Computed values

Compound & Symmetry & Case & Method & Result & measured \\
\hline
Ca3(AsO4)2 & P21/c & - & r²SCAN & mass density 3.61 g cm⁻³; decomposition energy ΔE$_{d}$ (compound minus competing phases) 17 meV atom⁻¹; cohesion energy 5.12 eV per atom & Ca3(AsO4)2 (amorphous): density = 3.62 g/cm³ (298 K) \\
HgZnAs4 & P41 & temperature: 300 & Boltzmann equation in PET-MAD, on a structure that the potential relaxed and DFT didn't & wave-like tunneling fraction of κ$_{L}$ at room temperature from the Boltzmann transport equation with a machine learning potential 4.72 %; four-phonon scattering fraction for heat-carrying phonons at room temperature (BTE, MLIP) 9.3 %; Λ$_{50}$ at room temperature (phonon BTE, MLIP) 110.5 nm; phonon thermal conductivity along a at room temperature from the BTE with MLIP force constants 2.15 W/m-K; b-axis lattice thermal conductivity at room temperature (machine-learned interatomic potential, phonon BTE) 2.15 W/m-K; c-axis lattice thermal conductivity at room temperature from the Boltzmann transport equation with a machine-learned potential 2.20 W/m-K & - \\
orthorhombic bismuth triborate & - & - & MPB, on r2SCAN with the gap of HSE06 & shortest wavelength with anomalous dispersion in a waveguide 585 nm & - \\
V2WO8 & Pmmn & - & r2SCAN+rVV10 & lowest optic-mode frequency ω$_{opt}$,min 11 cm^-1; highest Γ-point phonon frequency including LO–TO splitting 1077 cm^-1 & - \\